First-principles data

compound & system & functional & remark & reactive adsorption energy from the gas (negative if exothermic) [eV] \\
\hline
ClF3 adsorbed on hydroxylated monoclinic HfO2(001), with 7.6 bridging OH per nm² & coverage 0.95 per nm², reacted: split into F2Cl (on Hf and O) and F (on Hf), 1 Cl-F bond opened & ωB97M-V//r2SCAN+rVV10 & not checked against measurements; other products may be lower & -2.68 \\